DFT results

compound & symmetry & case & theory & remark & result \\
\hline
TaS2H & R3m, no. 160 & - & r2SCAN+D3(BJ) & - & average electron effective mass 0.66 m_e \\
MgHgZnS3 & Imm2, no. 44 & - & PBEsol+D3 & - & orientationally averaged effective hole mass (harmonic average) 0.362 m_e \\
PtAu4 & I4/m, no. 87 & +0.75% biaxial strain in the (100) plane & r2SCAN & without LO-TO splitting & highest phonon wavenumber at q = 0 (without LO–TO splitting) 136 cm-1 \\
Cu2TiBr6 & R-3, no. 148 & - & PBEsol & - & orientationally averaged effective hole mass (harmonic average) 0.896 m_e \\
orthorhombic perovskite cadmium metastannate & - & - & r2SCAN & - & volume per atom 12 Å3/atom \\
BaSrF2 & R-3m, no. 166 & -1.5% biaxial strain in the (0001) plane & PBEsol & - & DOS within ~0.2 eV of EF 0.321 states/eV per atom; Fermi velocity averaged over the Fermi surface 2.415 10⁵ m/s; elastic strain energy 2.869 meV per atom; mean biaxial stress (tension positive) -1.120 GPa \\
TaNb & Cmme & on the lattice of TaW & HSE06 & - & calculated bandgap 0.0 eV \\
Cs3TaSeTe3 & R3m, no. 160 & - & r2SCAN & - & volume per atom 48 Å3/atom \\